Computed values

crystal; space group; system; functional; magnetic moment of Mn (at the transition state) [μB]
MoP; P6̄m2; manganese diffusion via vacancies, on Mo's site, paired with a vacancy of Mo; PBEsol on r2SCAN geometries; 1.36